First-principles data

[GGA-PBEsol] hexagonal Co3NiCu3Zn [P-6m2], at 6 GPa: net magnetic moment μ = 0.62 Bohr magnetons per atom